First-principles data

## In3Ga2Sb5 (space group R3m), +1.5% biaxial strain in the (0001) plane
MACE-MPA-0 (machine-learned potential) results
strain-induced change in total energy: 4.184 meV atom⁻¹
average in-plane stress (tensile positive): 1.300 GPa